compound; space group; theory; remark; energy relative to the composition-weighted average of Ru2Ge3 and Ru2Si3 in their P-4c2 forms [meV/atom]
Ru8Si3Ge9; P1; HSE06 hybrid DFT; doubtful: it includes the strain energy of another functional's geometry; 12.54